DFT results

r2SCAN+rVV10 predicts that polar orthorhombic (Pca21) Hf0.5Zr0.5O2 with Sc on 12.5% of the cation sites and Mo on 6.25% of the cation sites (stress-free, one quasi-random Hf13Zr13Sc4Mo2O64 cell) has a Z*(Sc), mean of 4.08 e, a Z*(Hf), mean of 5.30 e, a Z*(Zr), mean of 5.35 e, a Z*(Mo), mean of 6.24 e and a Z*(O), mean of -2.61 e.